First-principles data

We ran DFT (PBEsol) on the (100) surface plane of monoclinic ZrNbNO₃ [P2₁, No. 4] (5.0 Å film) and found that its surface energy γ is 1.1 J/m².
We ran DFT (PBEsol) on MnGa3 [Fmmm] and found that its density of states N(E) averaged over approximately EF ± 0.4 eV is 0.451 states/eV per atom, its spin polarisation of the electronic states near the Fermi level is 32.67 %, its VRH shear modulus G is 36.07 GPa, its E_VRH is 97.36 GPa, its maximum atom-resolved spin moment is 2.115 Bohr magnetons and its isotropic aggregate VS is 2.138 km s⁻¹.
We ran DD-r²SCANH on a substitutional Ge impurity at the C site (GeC) (next to 4 Si) in orthorhombic TiSi₄C₅ [Imm2, No. 44] (1 in 25) and found that its theoretical maximum gap around the Fermi energy is 1.540 eV and its theoretical E_gap (HOMO-LUMO) is 1.540 eV.
When Co3Pt3Ni2 [Immm] is calculated with PET-OMat-S (machine-learned potential), the VRH shear modulus G is 91.11 GPa, the E_VRH is 229.1 GPa, the VRH Poisson's ratio is 0.257, the aggregate compressional wave velocity VP is 4.420 km s⁻¹, the isotropic aggregate VS is 2.527 km s⁻¹ and the Debye temperature derived from elastic moduli is 357.4 K.
When a substitutional Hf impurity at the Zr site (HfZr) (15-fold site) in orthorhombic Zr₃AlS [Cmcm, No. 63] (1 in 18) is calculated with TM, the density of states N(E) averaged over approximately EF ± 0.4 eV is 0.679 states/eV per atom.
We ran PBEsol+U on Fe substituting for Al in α-Al2O3 [R-3c] (1 in 16) and found that its net μ_spin per cell is 5 Bohr magnetons and its maximum atom-resolved spin moment is 3.846 Bohr magnetons.
When a substitutional Zn impurity at the Cu site (ZnCu) in cubic UAuCu₄ [F4̄3m, No. 216] (25% Zn) is calculated with PBEsol+SOC (remark: not the ground state; doubtful: the run may have ended in a false, metastable or unconverged electronic or spin state), the density of states N(E) averaged over approximately EF ± 0.4 eV is 1.318 states/eV per atom, the net μ_spin per cell is 0.048 Bohr magnetons, the maximum atom-resolved spin moment is 0.090 Bohr magnetons and the largest absolute orbital contribution to an atom's magnetic moment is 0.180 Bohr magnetons.
We ran DFT (PBEsol) on tetragonal Ni₇As₂Te [I4/mmm, No. 139] and found that its incompressibility is 175 GPa.
When tetragonal Ti₁₂Cu₃Ni [I4/mmm, No. 139] is calculated with SG4, the density of states N(E) averaged over approximately EF ± 0.4 eV is 1.101 states/eV per atom.
When a neutral H interstitial in Sr2CuSi [R3m] (28-atom cell) is calculated with optB88-vdW, the density of states N(E) averaged over approximately EF ± 0.4 eV is 0.587 states/eV per atom.
When the (111) surface plane of cubic Cu₂P [Fm3̄m, No. 225] (12.5 Å film) is calculated with DFT (LDA), the density of states N(E) averaged over approximately EF ± 0.2 eV is 0.435 states/eV per atom.
When a substitutional Si impurity at the Sn site (SiSn) in Heusler TiNi₂Sn (1 in 8) is calculated with HISS, the density of states N(E) averaged over approximately EF ± 0.4 eV is 0.356 states/eV per atom.
When a sheet of ZrSn2Se6 [R-3] (1 layer) is calculated with r²SCAN+D3(BJ), the cleavage energy Ecl is 0.3 J/m².
We ran hybrid DFT (HSE06) on the (010) surface of CaRhZn [Pnma] (13.1 Å film) and found that its density of states N(E) averaged over approximately EF ± 0.2 eV is 0.328 states/eV per atom.
When a (110)-oriented slab of Ti₄RhAg (about 8 Å thick, with Cu for the outermost Rh) is calculated with HISS, the theoretical Eg is 0.0 eV.
When a neutral Cd interstitial in Cd3Se2Te [I-4m2] (30-atom cell, from the pure elements) is calculated with MACE-MPA-0 (machine-learned potential), the E_f is 1.5 eV.
We ran hybrid DFT (HSE06) on the (100) surface plane of monoclinic RbKSb₂S₄ [C2, No. 5] (7.6 Å film) and found that its VBM depth below vacuum is 4.7 eV.
When triclinic SnSi₆C₄Ge₃ [P1, No. 1] is calculated with r²SCAN+SOC, the density of states N(E) averaged over approximately EF ± 0.4 eV is 0.130 states/eV per atom.
We ran DFT (PBEsol) on orthorhombic Ga₅SbAs₂Se₃ [Pmm2, No. 25] and found that its isotropic aggregate VS is 2.147 km s⁻¹ and its Debye temperature derived from elastic moduli is 243.8 K.
When the (100) surface plane of tetragonal LuZnSn₂ [P4/nmm, No. 129] (8.5 Å film) is calculated with vdW-DF2, the density of states N(E) averaged over approximately EF ± 0.2 eV is 0.545 states/eV per atom.
When Cd substituting for Zn in KZn2BO3Br2 [R32] (1 in 14) is calculated with PET-OMat-S (machine-learned potential), the substitution energy E_sub is 0.8 eV.
When the (110) surface plane of tetragonal RuPtNi₂ [P4/mmm, No. 123] (11.2 Å film) is calculated with mBEEF, the density of states N(E) averaged over approximately EF ± 0.2 eV is 1.093 states/eV per atom.
When the (001) surface plane of orthorhombic Ta₅Ru₆Cu [Immm, No. 71] (13.1 Å film) is calculated with hybrid DFT (HSE06), the WF is 4.9 eV.
When a (100)-oriented slab of TiPd₂Sn (about 8 Å thick ({110} on the underlying tetragonal axes), with Ni for the outermost Pd) is calculated with DFT (r2SCAN), the magnetic moment per atom is 0.3 μB/atom.
We ran LAK on a substitutional S impurity at the O site (S_O) (site 1 of 3) in orthorhombic Mg₃V₂O₈ [Cmce, No. 64] (1 in 16) (remark: doubtful: it includes the strain energy of another functional's geometry) and found that its substitution energy E_sub is 4.4 eV.
We ran HSE12 on a (0001)-oriented slab of Ba (about 14 Å thick, with Eu for the outermost Ba) (remark: doubtful: this k-mesh is coarse for a metal) and found that its WF is 2.6 eV.
We ran r²SCAN+D3(BJ) on trigonal In₇FeSe₈ [P3m1, No. 156] (close pair) and found that its cell length a is 8.035 Å, its unit-cell edge length c is 16.73 Å and its minimum Fe–Fe separation is 2.625 Å.
We ran hybrid DFT (HSE06) on the (100) surface plane of tetragonal ScIn₄N₅ [I4/m, No. 87] (3.6 Å film) (remark: doubtful) and found that its theoretical smallest valence-to-conduction band gap at the same k-point is 0.645 eV.
When a substitutional P impurity at the O site (PO) in hexagonal La₅Sn₃O [P6₃/mcm, No. 193] (1 in 4) is calculated with r²SCAN+D3(BJ), the substitution energy E_sub is 2.6 eV.
We ran optB88-vdW on Na2InBiI6 [R3] and found that its theoretical maximum gap around the Fermi energy is 1.717 eV and its theoretical E_gap (HOMO-LUMO) is 1.717 eV.
We ran vdW-DF3-opt1 on MgPt6Pd [Fm-3m] and found that its density of states N(E) averaged over approximately EF ± 0.4 eV is 1.002 states/eV per atom.
We ran DFT (LDA) on the (100) surface plane of tetragonal Sc₂Zn [I4/mmm, No. 139] (9.8 Å film) and found that its WF is 3.5 eV.